DFT results

When gaseous NbOF2⁻ (singlet, anion of: difluorooxoniobium) is calculated with ωB97X-D3(BJ), the Hirshfeld charge q(Nb) is 0.26 e, the Hirshfeld charge q(O) is -0.54 e and the Hirshfeld charge per F atom is -0.36 e.
When gaseous NbCl4(NCO)⁺ (doublet, cation of: tetrachloro(isocyanato)niobium) is calculated with ωB97X-D3(BJ), the Hirshfeld charge q(Nb) is 0.87 e, the least positive chlorine partial atomic charge (Hirshfeld) is -0.02 e, the highest q_Hirshfeld among the Cl atoms is 0.07 e, the Hirshfeld charge on the isocyanato ligand is 0.04 e, the Hirshfeld spin density on Nb is 0.01 and the minimum Hirshfeld spin population on any Cl atom is 0.00.
When gaseous Nb(SH)3 (name: tris(sulfanyl)niobium) is calculated with ωB97X-D3(BJ) (remark: the neutral has a lower form), the Hirshfeld charge q(Nb) is 0.49 e, the least positive Hirshfeld charge on one sulfanyl ligand is -0.19 e, the most positive Hirshfeld charge on one sulfanyl ligand is -0.15 e, the Hirshfeld spin density on Nb is 1.82, the lowest Hirshfeld spin population on one sulfanyl ligand is 0.05 and the highest Hirshfeld spin population on one sulfanyl ligand is 0.09.
When gaseous NbO(OMe)2⁻ (singlet, anion of: dimethoxooxoniobium) is calculated with ωB97X-D3(BJ), the Hirshfeld charge q(Nb) is 0.28 e, the Hirshfeld charge of the lone O atom attached to the central Nb atom is -0.55 e and the Hirshfeld charge summed over the atoms of a single methoxo ligand is -0.37 e.
We ran ωB97X-D3(BJ) on gaseous NbBr3⁺ (doublet, cation of: niobium tribromide) and found that its Hirshfeld charge q(Nb) is 0.78 e, its Hirshfeld charge per Br atom is 0.07 e, its Hirshfeld spin density on Nb is 0.99 and its Hirshfeld spin population per Br atom is 0.00.
When gaseous Nb(NMe2)4⁺ (singlet, cation of: tetrakis(dimethylamido)niobium) is calculated with ωB97X-D3(BJ), the Hirshfeld charge q(Nb) is 0.88 e and the net Hirshfeld charge of each dimethylamido group is 0.03 e.
When gaseous NbO(OMe)3⁺ (doublet, cation of: trimethoxooxoniobium) is calculated with ωB97X-D3(BJ), the Hirshfeld charge q(Nb) is 1.14 e, the Hirshfeld charge of the lone O atom attached to the central Nb atom is -0.17 e, the algebraically smallest sum of Hirshfeld atomic charges over one CH₃O ligand is 0.00 e, the most positive Hirshfeld partial charge on a single methoxide ligand is 0.03 e, the Hirshfeld spin density on Nb is 0.00 and the Hirshfeld ρ_s of the terminal O at the central Nb is 0.91.
When gaseous Nb(O)H (name: hydridooxoniobium) is calculated with ωB97X-D3(BJ), the Hirshfeld charge q(Nb) is 0.59 e, the Hirshfeld charge q(O) is -0.40 e, the Hirshfeld charge q(H) is -0.19 e, the Hirshfeld spin density on Nb is 2.02, the Hirshfeld spin density on O is -0.03 and the Hirshfeld spin density on H is 0.01.
We ran ωB97X-D3(BJ) on gaseous Nb(O)Me⁺ (doublet, cation of: methyloxoniobium) and found that its Hirshfeld charge q(Nb) is 1.30 e, its Hirshfeld charge q(O) is -0.27 e, its q_Hirshfeld(CH₃) is -0.03 e, its Hirshfeld spin density on Nb is 0.99, its Hirshfeld spin density on O is -0.04 and its sum of Hirshfeld atomic spin populations over the methyl ligand is 0.04.
We ran ωB97X-D3(BJ) on gaseous NbCl5(OH2) (name: aquapentachloroniobium) and found that its Hirshfeld charge q(Nb) is 0.71 e, its least positive chlorine partial atomic charge (Hirshfeld) is -0.23 e, its highest q_Hirshfeld among the Cl atoms is -0.10 e and its Hirshfeld charge on the aqua ligand is 0.19 e.
We ran ωB97X-D3(BJ) on gaseous NbF5⁺ (doublet, cation of: niobium pentafluoride) and found that its Hirshfeld charge q(Nb) is 1.35 e, its least positive fluorine partial atomic charge (Hirshfeld) is -0.11 e, its highest q_Hirshfeld among the F atoms is 0.15 e, its Hirshfeld spin density on Nb is 0.01, its minimum Hirshfeld spin population on any F atom is 0.00 and its highest F Hirshfeld spin population is 0.99.
When gaseous Nb(NMe2)5⁻ (doublet, anion of: pentakis(dimethylamido)niobium) is calculated with ωB97X-D3(BJ), the Hirshfeld charge q(Nb) is 0.79 e, the lowest net charge (Hirshfeld) on an individual dimethylamide ligand is -0.38 e, the highest Hirshfeld charge on an NMe2 ligand is -0.33 e, the Hirshfeld spin density on Nb is 0.78, the minimum Hirshfeld spin population on a single dimethylamido ligand is 0.01 and the highest dimethylamido-group spin population (Hirshfeld) is 0.07.
We ran ωB97X-D3(BJ) on gaseous Nb(vinyl)F4⁻ (doublet, anion of: tetrafluoro(vinyl)niobium) and found that its Hirshfeld charge q(Nb) is 0.75 e, its total Hirshfeld charge on the vinyl (C2H3) moiety is -0.34 e, its least positive fluorine partial atomic charge (Hirshfeld) is -0.38 e, its highest q_Hirshfeld among the F atoms is -0.32 e, its Hirshfeld spin density on Nb is 0.81 and its Hirshfeld spin population on the ethenyl ligand is 0.06.
We ran ωB97X-D3(BJ) on gaseous NbCl4(SMe)⁻ (doublet, anion of: tetrachloro(methanethiolato)niobium) and found that its Hirshfeld charge q(Nb) is 0.53 e, its least positive chlorine partial atomic charge (Hirshfeld) is -0.36 e, its highest q_Hirshfeld among the Cl atoms is -0.29 e, its Hirshfeld charge on the methanethiolato ligand is -0.25 e, its Hirshfeld spin density on Nb is 0.80 and its minimum Hirshfeld spin population on any Cl atom is 0.01.
We ran ωB97X-D3(BJ) on gaseous NbF2Cl3⁺ (doublet, cation of: trichlorodifluoroniobium) and found that its Hirshfeld charge q(Nb) is 1.02 e, its Hirshfeld charge per F atom is -0.14 e, its least positive chlorine partial atomic charge (Hirshfeld) is 0.06 e, its highest q_Hirshfeld among the Cl atoms is 0.10 e, its Hirshfeld spin density on Nb is 0.00 and its Hirshfeld spin population per F atom is 0.00.
We ran ωB97X-D3(BJ) on gaseous Nb(NMe2)⁻ (quartet, anion of: (dimethylamido)niobium) and found that its Hirshfeld charge q(Nb) is -0.58 e, its net charge on the dimethylamino ligand from Hirshfeld population analysis is -0.41 e, its Hirshfeld spin density on Nb is 2.90 and its Hirshfeld ρ_spin(NMe₂) is 0.10.
When gaseous NbFCl4⁺ (doublet, cation of: tetrachlorofluoroniobium) is calculated with ωB97X-D3(BJ), the Hirshfeld charge q(Nb) is 0.90 e, the Hirshfeld charge q(F) is -0.16 e, the least positive chlorine partial atomic charge (Hirshfeld) is 0.04 e, the highest q_Hirshfeld among the Cl atoms is 0.10 e, the Hirshfeld spin density on Nb is 0.00 and the Hirshfeld spin density on F is 0.00.
When gaseous Nb(NtBu)Br3⁺ (doublet, cation of: tribromo(tert-butylimido)niobium) is calculated with ωB97X-D3(BJ), the Hirshfeld charge q(Nb) is 0.73 e, the Hirshfeld charge q(NtBu) is 0.26 e, the least positive bromine partial atomic charge (Hirshfeld) is -0.02 e, the highest q_Hirshfeld among the Br atoms is 0.04 e, the Hirshfeld spin density on Nb is 0.06 and the Hirshfeld spin population of the tert-butylimido group is 0.79.
When gaseous NbI2 (name: niobium diiodide) is calculated with ωB97X-D3(BJ), the Hirshfeld charge q(Nb) is 0.36 e, the Hirshfeld charge per I atom is -0.18 e, the Hirshfeld spin density on Nb is 2.94 and the Hirshfeld spin population per I atom is 0.03.
We ran ωB97X-D3(BJ) on gaseous NbOBr3 (name: tribromooxoniobium) and found that its Hirshfeld charge q(Nb) is 0.72 e, its Hirshfeld charge q(O) is -0.33 e and its Hirshfeld charge per Br atom is -0.13 e.
We ran ωB97X-D3(BJ) on gaseous NbBr4 (name: niobium tetrabromide) and found that its Hirshfeld charge q(Nb) is 0.55 e, its Hirshfeld charge per Br atom is -0.14 e, its Hirshfeld spin density on Nb is 0.79 and its Hirshfeld spin population per Br atom is 0.05.
We ran ωB97X-D3(BJ) on gaseous NbF3 (name: niobium trifluoride) (remark: a ground state's spin is unsure) and found that its Hirshfeld charge q(Nb) is 0.85 e, its least positive fluorine partial atomic charge (Hirshfeld) is -0.29 e, its highest q_Hirshfeld among the F atoms is -0.27 e, its Hirshfeld spin density on Nb is 1.87, its minimum Hirshfeld spin population on any F atom is 0.01 and its highest F Hirshfeld spin population is 0.06.
When gaseous Nb(SH)2⁻ (quintet, anion of: bis(sulfanyl)niobium) is calculated with ωB97X-D3(BJ) (remark: a ground state's spin is unsure), the Hirshfeld charge q(Nb) is -0.11 e, the charge per SH group (Hirshfeld) is -0.45 e, the Hirshfeld spin density on Nb is 3.72 and the Hirshfeld spin population on each sulfanyl ligand is 0.14.
When gaseous NbO2⁺ (singlet, cation of: niobium dioxide) is calculated with ωB97X-D3(BJ), the Hirshfeld charge q(Nb) is 1.53 e and the Hirshfeld charge per O atom is -0.26 e.
We ran ωB97X-D3(BJ) on gaseous Nb(NtBu)(OH)3⁺ (doublet, cation of: (tert-butylimido)trihydroxoniobium) and found that its Hirshfeld charge q(Nb) is 1.11 e, its Hirshfeld charge q(NtBu) is 0.15 e, its lowest net charge (Hirshfeld) on an individual hydroxido ligand is -0.10 e, its maximum Hirshfeld group charge q(OH) of an individual hydroxo ligand is -0.08 e, its Hirshfeld spin density on Nb is 0.06 and its Hirshfeld spin population of the tert-butylimido group is 0.86.
When gaseous NbO(OMe)3 (name: trimethoxooxoniobium) is calculated with ωB97X-D3(BJ), the Hirshfeld charge q(Nb) is 0.98 e, the Hirshfeld charge of the lone O atom attached to the central Nb atom is -0.43 e and the Hirshfeld charge summed over the atoms of a single methoxo ligand is -0.18 e.
We ran ωB97X-D3(BJ) on gaseous Nb(O)H2⁻ (triplet, anion of: dihydridooxoniobium) and found that its Hirshfeld charge q(Nb) is 0.13 e, its Hirshfeld charge q(O) is -0.54 e, its Hirshfeld charge per H atom is -0.29 e, its Hirshfeld spin density on Nb is 1.96, its Hirshfeld spin density on O is -0.02 and its Hirshfeld spin population per H atom is 0.03.
We ran ωB97X-D3(BJ) on gaseous NbO(OMe)⁻ (quartet, anion of: methoxooxoniobium) (remark: a ground state's spin is unsure) and found that its Hirshfeld charge q(Nb) is -0.01 e, its Hirshfeld charge of the lone O atom attached to the central Nb atom is -0.58 e, its total Hirshfeld charge of the OCH₃ ligand is -0.41 e, its Hirshfeld spin density on Nb is 2.94, its Hirshfeld ρ_s of the terminal O at the central Nb is 0.00 and its OCH3 group spin population (Hirshfeld) is 0.07.
We ran ωB97X-D3(BJ) on gaseous NbO2F⁺ (doublet, cation of: fluorodioxoniobium) and found that its Hirshfeld charge q(Nb) is 1.45 e, its least positive oxygen partial atomic charge (Hirshfeld) is -0.20 e, its highest q_Hirshfeld among the O atoms is -0.08 e, its Hirshfeld charge q(F) is -0.17 e, its Hirshfeld spin density on Nb is -0.09 and its minimum Hirshfeld spin population on any O atom is 0.21.